Calculated properties

When hexagonal Zr₅As₃S (P6₃/mcm) is calculated with r2SCAN, the colour CIELAB (L*) is 82, the colour CIELAB (a*) is -4, the colour CIELAB (b*) is 15 and the colour CIELAB (C*) is 16. We ran r2SCAN+rVV10 on PdSb2F12 (P-1) and found that its bulk over shear modulus is 2.03, its longitudinal sound speed is 2.83 km/s, its transverse sound speed is 1.54 km/s, its mean sound speed is 1.72 km/s, its Debye temperature is 214 K and its minimum lattice thermal conductivity is 0.58 W/(m K). When tetragonal Cs₂CrCl₅ (P4/mmm) is calculated with HSE06, the sizes of the largest moments within atomic spheres (Cr) is 2.76 μB. We ran HSE06 on monoclinic AgTaBr₆ (C2/m) and found that its theoretical least direct gap is 1.81 eV, its theoretical band gap with spin-orbit coupling is 1.76 eV and its theoretical least direct gap with spin-orbit coupling is 1.76 eV.